## Ca2IrSi2 [P4/mbm]
DFT-r2SCAN results
Ca 3d partial density of states at the Fermi level per eV per Ca atom: 0.24
Ir 5d partial density of states at the Fermi level per eV per Ir atom: 0.41
Si 3p partial density of states at the Fermi level per eV per Si atom: 0.25

## Pd2Rh3Ti4 [C2/m, #12]
DFT-r2SCAN results
Ti 3d partial density of states at the Fermi level per eV per Ti atom: 0.80
Rh 4d partial density of states at the Fermi level per eV per Rh atom: 0.22
Pd 4d partial density of states at the Fermi level per eV per Pd atom: 0.19

## IrRhCaP2 [C2/m, #12]
DFT-r2SCAN results
Ca 3d partial density of states at the Fermi level per eV per Ca atom: 0.28
Rh 4d partial density of states at the Fermi level per eV per Rh atom: 0.46
Ir 5d partial density of states at the Fermi level per eV per Ir atom: 0.36
P 3p partial density of states at the Fermi level per eV per P atom: 0.28

## La2Ni3Zn2 [C2/m]
DFT-r2SCAN results
La 5d partial density of states at the Fermi level per eV per La atom: 0.71
La 4f partial density of states at the Fermi level per eV per La atom: 0.085
Ni 3d partial density of states at the Fermi level per eV per Ni atom: 0.46
Zn 3d partial density of states at the Fermi level per eV per Zn atom: 0.008

## In3Co [P4_2/mnm, #136]
DFT-r2SCAN results
Co 3d partial density of states at the Fermi level per eV per Co atom: 0.47
In 5s partial density of states at the Fermi level per eV per In atom: 0.024
In 5p partial density of states at the Fermi level per eV per In atom: 0.12

## Zn2MgY [P6_3/mmc, #194]
DFT-r2SCAN results
Y 4d partial density of states at the Fermi level per eV per Y atom: 0.60
Zn 3d partial density of states at the Fermi level per eV per Zn atom: 0.006

## HfCe2Rb3Se6 [C2/m, #12]
r²SCAN+rVV10 results
Ce 5d partial density of states at the Fermi level per eV per Ce atom: 0.58
Ce 4f partial density of states at the Fermi level per eV per Ce atom: 1.16
Hf 5d partial density of states at the Fermi level per eV per Hf atom: 1.74
Se 4p partial density of states at the Fermi level per eV per Se atom: 0.058

## RhCo2Sc4 [R-3m, #166]
DFT-r2SCAN results
Sc 3d partial density of states at the Fermi level per eV per Sc atom: 0.34
Co 3d partial density of states at the Fermi level per eV per Co atom: 0.17
Rh 4d partial density of states at the Fermi level per eV per Rh atom: 0.058

## Sn4AuRh [Pbam, #55]
DFT-r2SCAN results
Rh 4d partial density of states at the Fermi level per eV per Rh atom: 0.47
Au 5d partial density of states at the Fermi level per eV per Au atom: 0.074
Sn 5s partial density of states at the Fermi level per eV per Sn atom: 0.063
Sn 5p partial density of states at the Fermi level per eV per Sn atom: 0.26

## Sn3AuLa3 [C2/m, #12]
DFT-r2SCAN results
La 5d partial density of states at the Fermi level per eV per La atom: 0.70
La 4f partial density of states at the Fermi level per eV per La atom: 0.061
Au 5d partial density of states at the Fermi level per eV per Au atom: 0.057
Sn 5s partial density of states at the Fermi level per eV per Sn atom: 0.015
Sn 5p partial density of states at the Fermi level per eV per Sn atom: 0.22

## Pt2ErSi [Pnma, #62]
DFT-r2SCAN results
Er 5d partial density of states at the Fermi level per eV per Er atom: 0.45
Pt 5d partial density of states at the Fermi level per eV per Pt atom: 0.16
Si 3p partial density of states at the Fermi level per eV per Si atom: 0.26

## ZnAu8Cu2 [C2/m, #12]
DFT-r2SCAN results
Cu 3d partial density of states at the Fermi level per eV per Cu atom: 0.13
Au 5d partial density of states at the Fermi level per eV per Au atom: 0.085
Zn 3d partial density of states at the Fermi level per eV per Zn atom: 0.006

## VNi2P3 [Pmc21]
DFT-r2SCAN results
V 3d partial density of states at the Fermi level per eV per V atom: 0.93
Ni 3d partial density of states at the Fermi level per eV per Ni atom: 0.42
P 3p partial density of states at the Fermi level per eV per P atom: 0.22

## MnPdCu2 [Pmmn]
DFT-r2SCAN results
Mn 3d partial density of states at the Fermi level per eV per Mn atom: 0.34
Pd 4d partial density of states at the Fermi level per eV per Pd atom: 0.19
Cu 3d partial density of states at the Fermi level per eV per Cu atom: 0.10

## W3Fe5Ca8O24 [P-1, #2]
r²SCAN+U results
Ca 3d partial density of states at the Fermi level per eV per Ca atom: 0.004
Fe 3d partial density of states at the Fermi level per eV per Fe atom: 0.74
W 5d partial density of states at the Fermi level per eV per W atom: 0.045
O 2p partial density of states at the Fermi level per eV per O atom: 0.020

## Tb5Ge3C [P63/mcm]
DFT-r2SCAN results
Tb 5d partial density of states at the Fermi level per eV per Tb atom: 0.73
Ge 4s partial density of states at the Fermi level per eV per Ge atom: 0.007
Ge 4p partial density of states at the Fermi level per eV per Ge atom: 0.71
C 2p partial density of states at the Fermi level per eV per C atom: 0.82

## Ti5VGa3 [P63/mcm]
DFT-r2SCAN results
Ti 3d partial density of states at the Fermi level per eV per Ti atom: 0.89
V 3d partial density of states at the Fermi level per eV per V atom: 0.78
Ga 4s partial density of states at the Fermi level per eV per Ga atom: 0.012
Ga 4p partial density of states at the Fermi level per eV per Ga atom: 0.10

## PdNi3Zr2HfAs4 [Pm, #6]
DFT-r2SCAN results
Hf 5d partial density of states at the Fermi level per eV per Hf atom: 0.19
Zr 4d partial density of states at the Fermi level per eV per Zr atom: 0.21
Ni 3d partial density of states at the Fermi level per eV per Ni atom: 0.16
Pd 4d partial density of states at the Fermi level per eV per Pd atom: 0.064
As 4s partial density of states at the Fermi level per eV per As atom: 0.005
As 4p partial density of states at the Fermi level per eV per As atom: 0.061

## Cu2Li2CsBr6 [C2/m, #12]
r²SCAN+U+rVV10 results
Cu 3d partial density of states at the Fermi level per eV per Cu atom: 0.27
Br 4p partial density of states at the Fermi level per eV per Br atom: 0.10

## ZnIr2Mg3Y3 [P-62m, #189]
DFT-r2SCAN results
Y 4d partial density of states at the Fermi level per eV per Y atom: 0.84
Ir 5d partial density of states at the Fermi level per eV per Ir atom: 0.28
Zn 3d partial density of states at the Fermi level per eV per Zn atom: 0.007

## In4Sr3Ba2 [P-3m1, #164]
DFT-r2SCAN results
Ba 5d partial density of states at the Fermi level per eV per Ba atom: 0.46
Sr 4d partial density of states at the Fermi level per eV per Sr atom: 0.50
In 5s partial density of states at the Fermi level per eV per In atom: 0.039
In 5p partial density of states at the Fermi level per eV per In atom: 0.65

## ThHfCo2H6 [R-3m]
DFT-r2SCAN results
Th 6d partial density of states at the Fermi level per eV per Th atom: 0.14
Th 5f partial density of states at the Fermi level per eV per Th atom: 0.064
Hf 5d partial density of states at the Fermi level per eV per Hf atom: 0.14
Co 3d partial density of states at the Fermi level per eV per Co atom: 0.11
H 1s partial density of states at the Fermi level per eV per H atom: 0.008

## BaCaZn2In2 [P-3m1]
DFT-r2SCAN results
Ba 5d partial density of states at the Fermi level per eV per Ba atom: 0.61
Ca 3d partial density of states at the Fermi level per eV per Ca atom: 0.29
Zn 3d partial density of states at the Fermi level per eV per Zn atom: 0.007
In 5s partial density of states at the Fermi level per eV per In atom: 0.016
In 5p partial density of states at the Fermi level per eV per In atom: 0.48

## AlPd2Ca2 [C2/c, #15]
DFT-r2SCAN results
Ca 3d partial density of states at the Fermi level per eV per Ca atom: 0.18
Pd 4d partial density of states at the Fermi level per eV per Pd atom: 0.091
Al 3p partial density of states at the Fermi level per eV per Al atom: 0.56